| crystal | symmetry | system | method | result |
|---|---|---|---|---|
| TiWNi6 | P-6m2, #187 | - | r2SCAN | mass per unit volume 10.56 g/cm³; energy relative to competing phases 23 meV/atom; cohesive energy 5.30 eV/atom; electronic DOS g(EF) 0.40 per eV per atom |
| AlSe | R3m, #160 | - | r²SCAN+rVV10 | mass per unit volume 3.52 g/cm³; energy relative to competing phases 11 meV/atom; cohesive energy 4.04 eV/atom |
| InS | Pnnm, #58 | - | r2SCAN | G 19 GPa; modulus of elasticity in tension 47 GPa |
| Gd2Mo4O15 | P2_1/c, #14 | gap: own, wavelength: 589, thickness: 30 | r²SCAN+U with independent particles and r²SCAN+U's gap | polarization-dependent absorption edge shift 0.04 eV; optical absorption coefficient α at 589 nm 0.00 per μm; maximum theoretical power conversion efficiency (PCE) of a solar absorber layer 30 nm thick 0.19 %; ion-clamped dielectric constant within the independent-particle approximation (IPA) 4.35; Abbe number 16.9 |